Calculated properties

## Ni2Si (Pnma), stoichiometric crystal
r²SCAN + transition-state theory with r²SCAN vibrations results
remark: this method missed its lab check on diffusion in compounds; a lower path may exist
local Arrhenius slope −kB ∂ln D/∂(1/T) at 300 °C for net-transport, non-tracer D of Ni along c: 2.00 eV
log10 of the mass-transport (non-tracer) diffusion coefficient of Ni along the c axis in cm²/s at 100 °C: -28.8
log10 of the mass-transport (non-tracer) diffusion coefficient of Ni along the c axis in cm²/s at 300 °C: -19.4
log10 of the mass-transport (non-tracer) diffusion coefficient of Ni along the c axis in cm²/s at 400 °C: -16.8
c-axis diffusion prefactor D0 for net mass transport of Ni (non-tracer): 0.01 cm²/s
Va of D_Ni parallel to the c-axis (net-transport diffusivity, not tracer): 0.70 atomic volumes

## Al3 Ni2 (P-3m1), 0.2 at.% excess Ni
r²SCAN + transition-state theory with r²SCAN vibrations results
remark: this method missed its lab check on diffusion in compounds; leaves out a mechanism that could be faster; a lower path may exist
local Arrhenius slope −kB ∂ln D/∂(1/T) at 300 °C for net-transport, non-tracer D of Ni along c: 4.10 eV
log10 of the mass-transport (non-tracer) diffusion coefficient of Ni along the c axis in cm²/s at 100 °C: -53.4
log10 of the mass-transport (non-tracer) diffusion coefficient of Ni along the c axis in cm²/s at 300 °C: -34.1
log10 of the mass-transport (non-tracer) diffusion coefficient of Ni along the c axis in cm²/s at 400 °C: -28.7
c-axis diffusion prefactor D0 for net mass transport of Ni (non-tracer): 90 cm²/s
Va of D_Ni parallel to the c-axis (net-transport diffusivity, not tracer): 0.50 atomic volumes

## trinickel silicide (Pm-3m), 0.2 at.% excess Ni
r²SCAN + transition-state theory with r²SCAN vibrations results
remark: this method missed its lab check on diffusion in compounds; uses lower magnetic states in which it wasn't relaxed
diffusion activation energy Q of Ni for net transport, not tracer diffusion, at 300 °C: 2.83 eV
log10 of the mass-transport (non-tracer) diffusion coefficient of Ni in cm²/s at 100 °C: -38.0
log10 of the mass-transport (non-tracer) diffusion coefficient of Ni in cm²/s at 300 °C: -24.7
log10 of the mass-transport (non-tracer) diffusion coefficient of Ni in cm²/s at 400 °C: -21.0
pre-exponential term D0 of Ni diffusion (net transport, not tracer): 2 cm²/s
activation volume for net-transport (non-tracer) diffusion of Ni: 0.93 atomic volumes

## NiAl (Pm-3m), 0.2 at.% excess Ni
PBEsol + transition-state theory with r²SCAN vibrations results
remark: the same calculation in r2SCAN missed its lab check on diffusion in compounds; a lower path may exist
diffusion activation energy Q of Ni for net transport, not tracer diffusion, at 300 °C: 2.91 eV
log10 of the mass-transport (non-tracer) diffusion coefficient of Ni in cm²/s at 100 °C: -43.1
log10 of the mass-transport (non-tracer) diffusion coefficient of Ni in cm²/s at 300 °C: -29.6
log10 of the mass-transport (non-tracer) diffusion coefficient of Ni in cm²/s at 400 °C: -25.7

## nickel disilicide (Fm-3m), stoichiometric crystal
RPBE + transition-state theory with r²SCAN vibrations results
remark: the same calculation in r2SCAN missed its lab check on diffusion in compounds; which defect holds an off-stoichiometry is unsure; leaves out a mechanism that could be faster
diffusion activation energy Q of Ni for net transport, not tracer diffusion, at 300 °C: 2.66 eV
log10 of the mass-transport (non-tracer) diffusion coefficient of Ni in cm²/s at 100 °C: -34.8
log10 of the mass-transport (non-tracer) diffusion coefficient of Ni in cm²/s at 300 °C: -22.4
log10 of the mass-transport (non-tracer) diffusion coefficient of Ni in cm²/s at 400 °C: -18.9

## Al3Ni (Pnma), 0.2 at.% excess Al
PBEsol + transition-state theory with r²SCAN vibrations results
remark: the same calculation in r2SCAN missed its lab check on diffusion in compounds; leaves out a mechanism that could be faster; a lower path may exist
Arrhenius activation energy of the a-axis net-transport diffusion coefficient (not the tracer one) of Ni at 300 °C: 2.61 eV
log10 of the mass-transport (non-tracer) diffusion coefficient of Ni along the a axis in cm²/s at 100 °C: -37.2
log10 of the mass-transport (non-tracer) diffusion coefficient of Ni along the a axis in cm²/s at 300 °C: -24.8
log10 of the mass-transport (non-tracer) diffusion coefficient of Ni along the a axis in cm²/s at 400 °C: -21.4

## nickel monosilicide (Pnma), 0.2 at.% excess Si
r²SCAN + transition-state theory with r²SCAN vibrations results
remark: this method missed its lab check on diffusion in compounds; a lower path may exist
Arrhenius activation energy of the b-axis net-transport diffusion coefficient (not the tracer one) of Ni at 300 °C: 2.01 eV
log10 of the mass-transport (non-tracer) diffusion coefficient of Ni along the b axis in cm²/s at 100 °C: -31.4
log10 of the mass-transport (non-tracer) diffusion coefficient of Ni along the b axis in cm²/s at 300 °C: -21.9
log10 of the mass-transport (non-tracer) diffusion coefficient of Ni along the b axis in cm²/s at 400 °C: -19.3
frequency factor D0 of the nickel net-transport diffusivity (not the tracer value), b-axis direction: 5e-05 cm²/s
ΔV* for Ni diffusion ∥ b (net transport, not tracer): 0.56 atomic volumes

## Ni5Al3 (Cmmm), stoichiometric crystal, with the a axis shorter than b
r²SCAN + transition-state theory with r²SCAN vibrations results
remark: this method missed its lab check on diffusion in compounds; a lower path may exist
Arrhenius activation energy of the a-axis net-transport diffusion coefficient (not the tracer one) of Ni at 300 °C: 2.51 eV
log10 of the mass-transport (non-tracer) diffusion coefficient of Ni along the a axis in cm²/s at 100 °C: -35.5
log10 of the mass-transport (non-tracer) diffusion coefficient of Ni along the a axis in cm²/s at 300 °C: -23.7
log10 of the mass-transport (non-tracer) diffusion coefficient of Ni along the a axis in cm²/s at 400 °C: -20.4
pre-exponential factor of the net-transport (not tracer) diffusion coefficient of Ni along a: 0.02 cm²/s
activation volume for net-transport (non-tracer) diffusion of Ni along the a axis: 0.77 atomic volumes